Simulation summary

SnGe2Se2Te [P3m1], (11-20) surface, 6.2 Å film by optB88-vdW → ionization potential 5.10 eV
beta-yttrium disilicate(110) surface, 16.1 Å film by HSE06@PBE → ionization potential 7.67 eV